DFT results

We ran optB86b-vdW on r2SCAN geometries on Sb on Mo's site in Mo (Im-3m) (remark: not checked against measurements) and found that its solution energy (against bulk Sb) is 0.69 eV.
We ran HSE06 on oxygen-vacancy–fluorine complex near the interface of an amorphous Al2O3 film on amorphous SiO2 (at a depth of 2.6 Å in amorphous Al2O3 from interface 1) (remark: one site in one model; a metastable level; the glass itself may hold the carrier; this method missed its lab check) and found that its transition level above valence band of amorphous Al2O3 (+1/0) is 5.07 eV.
When the reaction TaH(NH3)Cp2* → Ta(NH3)Cp2* + H* on N-terminated ε-TaN(10-11) is calculated with r2SCAN+rVV10//rev-vdW-DF2 (remark: the same calculation in rev-vdW-DF2 missed its lab check; an adsorbate's ring lies on the surface, and has nearly left its metal; the barrier may be far too high, as the path may not begin at the reactant's lowest pose), the activation barrier from the adsorbed reactant is 0.54 eV.
We ran optB88-vdW on rev-vdW-DF2 geometries on an ordered monolayer of the phosphonic acid C10H6F17O3P (R-PO(OH)2 → RPO3* + H2, R = 1H,1H,2H,2H-perfluorodecyl) on clean Rh(111) (2.68 molecules/nm², 1 per cell) (remark: not checked against measurements; noisy by about 0.05 eV) and found that its work function of the uncoated surface is 5.46 eV.